an isolated pair of neutral Be and Y atoms, lowest electronic state found, spin-unrestricted / scalar-relativistic r2SCAN / ⟨S²⟩ at 0.8 Å: 0.76 / ⟨S²⟩ at 0.9 Å: 0.76 / ⟨S²⟩ at 1 Å: 0.77 / ⟨S²⟩ at 1.1 Å: 0.77 / ⟨S²⟩ at 1.2 Å: 0.78 / ⟨S²⟩ at 1.3 Å: 0.80
bare monoclinic HfO2(-111), Mo atom (in F5Mo; bonded to 5 F, and to 2 O of the surface) of reacted MoF6 (split into F5Mo (on Hf and O) and F (on Hf)), coverage 0.76 per nm² / r2SCAN+rVV10 (remark: other products may be lower) / minimum Mo–F bond length: 1.83 Å / maximum Mo–F bond length: 2.06 Å / shortest Mo–O bond length to the surface: 1.80 Å / longest adsorbate–surface Mo–O bond: 2.25 Å / height relative to the topmost heavy atom of the surface before adsorption: 1.5 Å
gaseous BHBr2, name: dibromoborane / binary-encounter-Bethe (BEB) theory on Hartree-Fock orbitals with an ωB97M-V threshold (remark: not checked against measurements) / Maxwell-averaged electron ionisation rate coefficient ⟨σv⟩ at Te = 2 eV: 2.3e-16 m³/s / Maxwell-averaged electron ionisation rate coefficient ⟨σv⟩ at Te = 3 eV: 2.1e-15 m³/s / Maxwell-averaged electron ionisation rate coefficient ⟨σv⟩ at Te = 5 eV: 1.4e-14 m³/s / Maxwell-averaged electron ionisation rate coefficient ⟨σv⟩ at Te = 10 eV: 7.4e-14 m³/s
zinc-blende carborundum, N(i) defect, 3C polytype, charge 0, spin 1/2, about C2v symmetry, nucleus: Si with 4 C at 1.85 to 1.89 Å, 4.41 Å from the atom with the most spin, mean of 4 alike / r2SCAN on HSE06 geometries (remark: the isotropic part lacks core polarization) / A_iso(²⁹Si): -9.18 MHz / b(²⁹Si) (A∥ = a + 2b): -1.19 MHz
2H-tungsten(IV) sulfide, Gd(W) defect, chemical potentials referenced to the elemental phases / r2SCAN+rVV10 with HSE06 band edges (remark: not converged with the cell's size; the guest's 4f shell is frozen; not checked against measurements) / formation energy (EF = Eg/2): 0.27 eV / thermodynamically stable charge state at EF = E_VBM + Eg/2: -1 e
fluorinated α-Al2O3(0001), with 15.3 F per nm², reaction Al* + 3 F* + 2 CH3OH(g) → Al vacancy + AlF(OCH3)2(g) + 2 HF(g) at a top Al atom (originally bonded to 3 O and 3 F), 1.37 nm² cell / rev-vdW-DF2//r2SCAN+rVV10 (remark: r2SCAN+rVV10 missed its lab check on which materials etch) / ΔE_overall per atom removed: 4.97 eV
indium gallium zinc oxide (InGaZnO4) (P2/m), (O(i)–H(i)) defect complex, Ga and Zn ordered in rows, charge +1, on the O site with 1 Ga at 1.94 Å and 3 In at 2.21 to 2.23 Å, atom: O with 1 H at 0.99 Å, 2 Ga at 2.00 to 2.02 Å, 1 Zn at 2.16 Å and 1 O at 2.57 Å, 1.0 Å from the defect / r2SCAN / ground-state q_Bader(O): -1.33 e / Bader charge difference Δq of O (defective minus pristine crystal): -0.03 e
aluminium nitride (AlN) (P63mc), ordered Fe-for-Al substitution (1 per 8 Al sites), wurtzite phase, neutral Al7FeN8 cell with P3m1 symmetry, under uniaxial tensile stress in the [0001] direction / RPBE / true stress at 1% tensile strain: 2.93 GPa / true stress at 2.5% tensile strain: 7.43 GPa / true stress at 5% tensile strain: 14.9 GPa / true stress at 7.5% tensile strain: 21.9 GPa / true stress at 10% tensile strain: 27.9 GPa / true stress at 12.5% tensile strain: 32.4 GPa
dissociative electron ionisation of isolated Rh(CO)2(NO) (products: Rh(CO)2, NO⁺, 2 e⁻) / PBE0-D3(BJ)//ωB97X-D3(BJ) (remark: not checked against measurements) / thermodynamic threshold (T = 0 K): 11.44 eV
GaEt3 adsorbed on Mo(110), with half a layer of O in threefold hollows (2×1), molecularly adsorbed at 0.89 per nm² / vdW-DF2 (remark: not checked against measurements; at best metastable, as a reacted form is lower in r2SCAN+rVV10) / adsorption energy E_ads (negative = exothermic): -0.90 eV
amorphous In-Ga-Zn oxide (In:Ga:Zn = 2:2:1), O atom (bonded to 3 Ga; 2.99 Å from the defect) at interstitial H (charge +1; as a hydroxyl; nearest metals Ga at 2.5 Å, Ga at 2.5 Å, In at 2.6 Å, Ga at 2.7 Å and In at 3.1 Å) / r2SCAN (remark: not checked against measurements; a learned potential made the glass; without the cell's charged background, about 0.2 eV higher per unit of positive charge; with the core hole its sign may differ) / initial-state O 1s binding energy relative to the average for oxygen in the defect-free film: -0.07 eV / change in the atom's initial-state O 1s binding energy on introducing the defect: -0.17 eV
reactant complex of the gas-phase oxidative addition Mo(CH2CHCH2)Cp(CO) + H2O → MoH(CH2CHCH2)Cp(OH)(CO), 2S+1 = 1 / ωB97X-D3(BJ) / interatomic distance R(O-H) for the bond cleaved during the reaction: 0.97 Å / Mayer bond order of the reaction's scissile O–H bond: 0.95 / separation of the molybdenum and oxygen atoms between which the reaction forms a bond: 2.30 Å / MBO(Mo–O) for the bond formed during the reaction: 0.33 / separation of the molybdenum and hydrogen atoms between which the reaction forms a bond: 2.75 Å / MBO(Mo–H) for the bond formed during the reaction: 0.03